Calculated properties

When a neutral In_As center (site 2 of 2) in ordered In0.8Al0.2P0.6As0.4 (Cm) (30-atom host supercell) is calculated with r²SCAN (remark: doubtful: the moment doesn't fit the electron count, so bands are partly filled on this k-mesh), the M_tot per cell is 0.667 μ_B and the highest spin moment of any atom is 0.061 μ_B.
When In2AlGaP4 (Pm) is calculated with PBEsol, the maximum zone-centre vibrational frequency of the computational cell is 426.5 cm⁻¹ and the E_mix (ref. InAlP2 and InGaP2, both Pmn21) is 0.962 meV/atom.
When a (1 0 0) slab of Ge2Si (I-4m2) (hydrogen-terminated film, 6.0 Å thick) is calculated with PBE, the E_surf with the bulk solid and H2 molecules as reference states is 0.267 J/m2.
We ran LDA on a sheet of MoSSe (Cm) (4 layers) (remark: doubtful) and found that its electron affinity is 4.48 eV.
When a (0 0 1) slab of NaLuO2 (I41/amd) (5.0 Å thick film) is calculated with MACE-MPA-0+D3(BJ) (machine-learned potential), the surface energy σ is 1.29 J/m2.
When Cu2ScGaO4 (P-3m1) is calculated with PBEsol, the calculated largest gap near EF is 0.820 eV and the calculated HOMO-LUMO gap is 0.820 eV.
We ran PBEsol on a (1 1 0) slab of RhCo4 (I4/m) (4.0 Å thick film) and found that its magnetic moment per atom is 1.64 μB per atom.
When a 2D slab of BiSbTe2Se is calculated with HSE06@PBE (remark: doubtful), the electron affinity is 4.16 eV.
When a slab cut parallel to the (101) plane of TiSb2 (~11 Å thick, outermost Sb replaced by Sn) is calculated with PBEsol, the E_vac − EF is 4.09 eV.
We ran LDA on a (0 1 0) slab of Ti4CN3 (C2/m) (7.5 Å thick film) and found that its E_vac − EF is 3.58 eV.
When a (1 0 0) slab of ZrLi (P4/nmm) (9.0 Å thick film) is calculated with LDA (remark: doubtful: it includes the strain energy of another functional's geometry), the surface energy σ is 1.26 J/m2.
We ran PBEsol on a Zn_Co center in Co3PtSi4 (R3) (substitution level 1/12) (remark: doubtful: the average over energy may be far from the value at the Fermi level itself, and can even change the other way) and found that its density of states within about 0.4 eV of the Fermi energy is 0.383 states/eV per atom.